Computed values

Compound, Space group, Theory, E_form [eV per atom]
Ti3VC2As2, P3m1, r2SCAN+D3(BJ)+SOC, -1.0